First-principles data

* Bi1 Sc7 Se2 Te2 (space group P1), dopants on mutually distant sites: r2SCAN density of states within about 0.4 eV of the Fermi level 0.807 states/eV per atom
* Co1 F8 Mg1 Zn2 (space group P-1): PBEsol formation energy -2.44 eV per atom